Computed values

monoclinic Yb2OsRh3B4 [C2], spin polarization neglected; DFT (r2SCAN); density: 10.29 g/cm³; cohesive energy: 6.01 eV/atom; states at Fermi level: 0.646 per eV per atom
monoclinic Fe2VO5 [C2/m]; r2SCAN+rVV10; density: 3.92 g/cm³; energy above competing phases: 82 meV/atom; cohesive energy: 5.64 eV/atom; states at Fermi level: 0.61 per eV per atom
orthorhombic NbFeSi [Pnma]; DFT-PBE; density: 7.24 g/cm³; energy above competing phases: -69 meV/atom; cohesive energy: 6.11 eV/atom; states at Fermi level: 0.88 per eV per atom
double perovskite Ba2GdRuO6; DFT (r2SCAN); density: 7.03 g/cm³; energy above competing phases: -63 meV/atom; cohesive energy: 5.85 eV/atom
monoclinic CoMn2FeO6(OH)2 [Pm]; DFT (r2SCAN); density: 5.11 g/cm³; cohesive energy: 4.68 eV/atom
monoclinic Cs3BO3 (cesium orthoborate) [C2], spin polarization neglected; DFT-PBE; density: 4.28 g/cm³; cohesive energy: 4.37 eV/atom
monoclinic Li2NiAlO4 [P2/m]; r2SCAN+U; density: 4.14 g/cm³; energy above competing phases: -2 meV/atom
orthorhombic LaAuZnGe [Cmcm]; DFT (r2SCAN); density: 9.00 g/cm³; energy above competing phases: 45 meV/atom; cohesive energy: 3.89 eV/atom; states at Fermi level: 0.60 per eV per atom